[r2SCAN+rVV10] CF2 adsorbed on the clean In0.5Ga0.5As(110) surface, associative (non-dissociative) adsorption at 0.69 nm⁻² (remark: the alloy is an ordered stand-in; a bond of the surface opens): closest bonding distance of adsorbate C to surface As = 2.04 Å, closest bonding distance of adsorbate C to surface Ga = 2.00 Å, largest Δd(C-F) on adsorption = 0.087 Å